According to DFT-PBEsol, calcium-doped ZrO2 in the polar Pca2_1 phase, Ca on 3.12% of cation sites with compensating V_O on 1.56% of O sites ((111) layer under equibiaxial strain of -2%, one Zr31CaO63 special quasi-random cell, domain-wall-free switching with interchange of spacer and polar sublayers) (remark: the same calculation in r2SCAN+rVV10 missed its lab check; real films switch at far lower fields) has a forward-switching intrinsic E_c, from the steepest gradient of the energy–polarization path of 7.9 MV/cm and a theoretical intrinsic coercivity from the steepest slope of the polarization-reversal path, backward of 4.9 MV/cm.
According to r²SCAN ΔSCF on r²SCAN+rVV10 geometries, an O atom (in Cl3H2Hf2O3; bonded to H and Hf; accepting an H bond from O) of the adsorbed product of the step Hf-O-H* + HfCl4 → Hf-O-HfCl3* + HCl (earlier: HfCl4 binds at O-H and loses Cl as HCl, then H2O replaces the grafted group's Cl with OH, releasing HCl (three times)) on α-cristobalite SiO2(101) with 4.9 Q³ silanols/nm² (surface concentration Γ = 0.61 nm⁻²) (remark: its lab check passed, but had no case like this; the product may have lower forms) has an O 1s core ionization energy (relative to the vacuum level of the surface with no adsorbate, calibrated using one experimental peak) of 538.17 eV, a binding energy offset of the oxygen 1s photoemission peak from the substrate's own peak of 0.20 eV, an initial-state component of the O 1s binding energy shift with respect to the substrate line of 0.26 eV and an O 1s XPS shift due to final-state effects, measured from the substrate's own peak of -0.06 eV.
At the r²SCAN+rVV10 level, the band of the bend of OH bonded to three Mg (the higher in wavenumber of 2 such; 4 modes per cell) at the reacting site after the step O-H* + HfCl4 → O-HfCl3* + HCl on hydroxylated MgO(111), with 13.1 bridging OH per nm² (in-plane cell area of 0.9 nm²) (remark: such values missed their lab check in r2SCAN+rVV10; the product may have lower forms) shows an intensity-weighted average harmonic wavenumber of 745 1/cm and a harmonic wavenumber after deuteration (H → D) of 558 1/cm.
At the DFT-PBEsol level, the band of the O-H stretch of hydrogen-bonded OH2 bonded to Al (the 4th highest in wavenumber of 6 such; one mode per cell) on AlN(0001) with 0.75 ML OH and 0.25 ML H2O on the top-layer Al atoms (in-plane cell area of 1.0 nm²) (remark: the slab has an unscreened polarization field) shows a mean length of the bonds involved in the stretch of 1.053 Å.
At the B2GP-PLYP-D3(BJ)//ωB97X-D3(BJ) level, gas-phase negative ion formation via e⁻ + TaClBr4 → TaBr4⁻ + Cl (remark: not checked against measurements) shows a 0 K thermochemical limit for the reaction of 1.69 eV.
At the ωB97X-D3(BJ) level, the gas-phase reaction MoCp2 + HOSiH2OSiH2OH → MoH(OSiH2OSiH2OH)Cp2 (second reactant: a molecular model of a pair of neighbouring silanols; surface modeled: silica) shows a reaction entropy ΔS_r (298 K, 1 bar) of -225.8 J/(mol K) and a zero-point energy correction to the reaction enthalpy of 10.8 kJ/mol.
According to harmonic transition-state theory on rev-vdW-DF2, the surface reaction Ta(NH2)Cl(a) → Ta(NH)Cl(a) + H(a) on the N termination of ε-TaN(10-11) (remark: this method missed its lab check on barriers) has a log10 k_f(200 °C) in s⁻¹ of 5.7, a log10 k_f(300 °C) in s⁻¹ of 7.0, a log10 k_f(400 °C) in s⁻¹ of 7.9 and a log₁₀(k_−1/s⁻¹), reverse step, per site with θ = 1 for each reacting adsorbate, T = 300 °C of -2.5.
At the one-shot HSE06 on r²SCAN+rVV10 orbitals and geometries level, an M-phase (P21/c) ZrO2 (001) film with 6 layers of metal ions and vacuum on both sides (NH3 coverage of 1 per 27 Å² on each side) (remark: not checked against measurements; sensitive to the arrangement of H) shows an ionisation potential shift relative to the clean slab (measured from the bulk valence band maximum, averaged over the two faces) of -1.11 eV.